Calculated properties

r²SCAN run on GeS (R3m) finished: magnetic moment per atom = 0.00 Bohr magnetons per atom
r²SCAN+rVV10 run on InZnAgSe3 (Cm) finished: magnetic moment per atom = 0.00 Bohr magnetons per atom
PBEsol run on AlNb12Ge2Sb (Fm-3), (211) face finished: specific surface energy = 2.14 J/m²
r²SCAN run on GaMoIr2 (I4/mmm) finished: volume per atom = 14.6 A^3/atom